Simulation summary

DFT (r2SCAN) predicts that S substituting for Cl (S_{Cl}) in Rb2AgCrCl6 (R-3, rhombohedral) (substituted fraction x = 1/18) (remark: doubtful) has a total spin moment ms of the cell of 8 μ_B and a max. atomic spin moment ms of 2.858 μ_B.